Co₄PtSi₅ (space group P4/m, no. 83) by r²SCAN => density of states within about 0.2 eV of the Fermi level 0.377 states/eV per atom, spin polarisation near the Fermi level -28.61 %, largest spin moment on one atom 0.638 μB
Rb₃SbTe₄ (space group I4̄3m, no. 217) by MACE-MPA-0 (machine-learned potential) => lowest optical phonon at the zone centre (negative if imaginary) 30.33 cm⁻¹
Rb₃NiO₂ (space group P4₂/mnm, no. 136), ferromagnetic configuration by r²SCAN => lattice constant a 6.305 Å, lattice constant c 7.260 Å, density 3.994 g/cm³, mean distance to the nearest neighbour 2.301 Å
MoMnIr₆ (space group P6̄m2, no. 187) by r²SCAN (remark: not the ground state) => net moment 0.36 μB per atom